First-principles data

Calculations on RbKF2 [R-3m] with PBEsol yield a static dielectric constant of 6.5.